With r²SCAN, we obtain for PtNiSi2 in #6 a shortest distance from Ni to its first shell of neighbours of 2.279 Å and a longest distance from Ni to its first shell of neighbours of 2.836 Å.

With PBE, we obtain for Fe2Pt3Ni in P2/m a shortest distance from Ni to its first shell of neighbours of 2.681 Å and a longest distance from Ni to its first shell of neighbours of 2.726 Å.

With PBE, we obtain for Ni5S8 in #12 a shortest distance from Ni to its first shell of neighbours of 2.220 Å and a longest distance from Ni to its first shell of neighbours of 2.655 Å.

With PBEsol, we obtain for Ni8GeSi7 in Cm a shortest distance from Ni to its first shell of neighbours of 2.253 Å and a longest distance from Ni to its first shell of neighbours of 2.718 Å.

With PBEsol, we obtain for PtNi4Zn5 in #12 a shortest distance from Ni to its first shell of neighbours of 2.450 Å and a longest distance from Ni to its first shell of neighbours of 2.735 Å.

Calculations on Pt3NiGe2Si2 in #6 with PBE yield a shortest distance from Ni to its first shell of neighbours of 2.383 Å and a longest distance from Ni to its first shell of neighbours of 3.070 Å.

Calculations on Pt5NiGe2Si2 in Cm with LDA yield a shortest distance from Ni to its first shell of neighbours of 2.417 Å and a longest distance from Ni to its first shell of neighbours of 2.715 Å.

With PBEsol, we obtain for TiPt2NiSi4 in #6 a shortest distance from Ni to its first shell of neighbours of 2.345 Å and a longest distance from Ni to its first shell of neighbours of 2.471 Å.